Simulation summary

crystal	symmetry	system	theory	remark	result
CaY4Se7	Cm	-	GGA-PBEsol	doubtful	mean high-frequency relative permittivity 8.223; mean long-wavelength refractive index 2.868
NaLi2Sb	Fm-3m	-	HSE06	-	calculated bandgap 1.22 eV
rhombohedral C1 Ta1 V1	R3m	-	r²SCAN	-	basal-plane ρλ 15.01 10⁻¹⁶ Ω m²; (ρλ)_c 12.04 10⁻¹⁶ Ω m²
cubic Mg1 O2	Pa-3	+3% uniaxial strain along [001]	GGA-PBEsol	-	strain energy Es 5.378 meV atom⁻¹; longitudinal stress in uniaxial tension (+) or compression (−) 5.913 GPa
trigonal ordered SnS₁.₂₅Te₀.₇₅	P3m1	-	r2SCAN+SOC	-	density of states within about 0.4 eV of the Fermi energy 0.314 states/eV per atom
rhombohedral ordered ZnAl₀.₅In₁.₅O₄	R-3m	-	r²SCAN	-	V/N 11.9 Å3/atom
cubic ordered Al₀.₇₅In₀.₂₅Se	Pm-3m	+0.8% uniaxial strain along [110]	GGA-PBEsol	-	ρ 5.031 g/cm³; average distance from each atom to its closest neighbor 2.758 Å; minimum distance from Al to its nearest neighbors 2.758 Å; longest Al bond length in the first coordination shell 2.767 Å; average lateral strain -0.320 %
rhombohedral Pb1 S1 Se1 Sr1	R3m	-	HSE06	-	E_f -1.42 eV atom⁻¹
triclinic Au1 Ca1 F5	P-1	-	GGA-PBEsol	-	Hill shear modulus 11.17 GPa; aggregate Young's modulus Y (VRH) 27.63 GPa; polycrystalline longitudinal sound velocity 2.682 km s⁻¹; transverse elastic wave velocity in the polycrystal 1.575 km s⁻¹; θD from elastic constants 200.2 K
BaRu2BGe2	P4/mmm	-	SOGGA	-	V/N 17.4 Å3/atom
trigonal ordered Ta₀.₅Nb₀.₅SiC₂	P3m1	-4.5% biaxial strain in the (10-10) plane	r²SCAN	-	strain energy Es 73.96 meV atom⁻¹; mean in-plane normal stress in the tension-positive convention -22.47 GPa
orthorhombic Co3 Cr2 Mo1 Ta6	Immm	-	r2SCAN+rVV10	-	E_f -0.09 eV atom⁻¹
rhombohedral S2 Se1 Zn3	R3m	-	r²SCAN	-	lattice constant a 3.874 Å; cell length c 57.07 Å; ρ 4.557 g/cm³; average distance from each atom to its closest neighbor 2.351 Å
tetragonal Ta1 Ti1 W3	I4mm	-	r2SCAN+rVV10	-	V/N 16.1 Å3/atom
tetragonal Cd1 K1 O2 Rb1	I4mm	-	AK13	doubtful	mh* (harmonic average over directions) 2.939 m0
trigonal ordered Al₀.₂₅Ga₀.₇₅SeF	P3m1	-	LDA	-	electron effective mass m* 0.22 m0
rhombohedral Ba1 F6 Si1	R-3m	-	r²SCAN	-	lowest Γ-point phonon frequency excluding acoustic modes (imaginary reported as negative) -35.89 cm^-1
trigonal C1 Ti1 Zr1	P3m1	-	r2SCAN+rVV10	-	density of states within about 0.2 eV of the Fermi energy 0.636 states/eV per atom; average band velocity magnitude at EF 2.931 10⁵ m/s; direction-averaged ωp 3.316 eV; Drude ħω_p (ab-plane component) 3.718 eV; ħω_p,c 2.309 eV; mean ρ0 × λ over crystal directions 17.09 10⁻¹⁶ Ω m²
orthorhombic Cl3 H1 Rb4	Cmmm	at 2 GPa	r²SCAN	-	longest H bond length in the first coordination shell 3.045 Å; volume change -9.855 %
tetragonal Ni1 W1	P4/mmm	-	PBEsol+DMFT	-	largest paramagnetic-state d-shell local moment at long times 0.079 μ_B; largest equal-time local magnetic moment of any d shell 1.048 μ_B; quasiparticle mass enhancement 1/Z 1.187
orthorhombic Pd1 V3	Cmmm	-	SCAN+rVV10	doubtful: it includes the strain energy of another functional's geometry	E_f -0.14 eV atom⁻¹
YVN2	R-3m	-	PET-OMAD-S (machine-learned potential)	-	Hill shear modulus 154.9 GPa; aggregate Young's modulus Y (VRH) 379.6 GPa; C11 417.6 GPa; C12 134.0 GPa; C13 128.8 GPa; C33 456.2 GPa
tetragonal Ga2 Ni1 Se4	P-42m	-	GGA-PBEsol	-	total magnetic moment per atom 0.23 μB/atom
trigonal Cd2 Hg1 Se3	P3m1	-	PET-OMAD-S (machine-learned potential)	-	V/N 28.4 Å3/atom
rhombohedral ordered ScTe₀.₅S₀.₅	R-3m	on the lattice of Y2TeS	r²SCAN	-	average distance from each atom to its closest neighbor 2.830 Å; average of the 3 shortest interatomic distances from the Sc site 2.716 Å
trigonal N5 Nb2 Ta2 Ti1	P3m1	on the lattice of TiNb2Mo2N5	GGA-PBEsol	-	phonon-limited in-plane resistivity ρab at 300 K 22.51 uOhm cm; phonon resistivity ρph parallel to c at T = 300 K 84.26 uOhm cm; e-ph coupling constant 0.219; electron mean free path at 300 K 11.38 nm
tetragonal Cu1 Ni1 Si2 Zr1	I-4m2	+1.2% uniaxial strain along [100]	HSE06	-	V/N 13.9 Å3/atom
monoclinic Fe1 Pt2 Sc1	C2/m	-	HISS	-	total magnetic moment per atom 0.79 μB/atom
monoclinic Ba1 I4 Li2	C2/m	-	HSE06	doubtful: two programs disagree under PBEsol	ρ 3.626 g/cm³; average distance from each atom to its closest neighbor 2.847 Å; lattice constant a 15.46 Å; lattice parameter b 5.016 Å; cell length c 7.946 Å; conventional unit-cell parameter β 101.8 °
monoclinic Cd1 Pt6 Rh3 Zn2	C2/m	-	BLYP	-	density of states within about 0.4 eV of the Fermi energy 0.916 states/eV per atom
orthorhombic ordered ScAgAl₀.₂₅Ga₀.₇₅	Imm2	-	GGA-PBEsol	-	E_f -0.47 eV atom⁻¹
CsAgC2	P4/mmm	-	B3LYP+SOC	-	compression modulus 22 GPa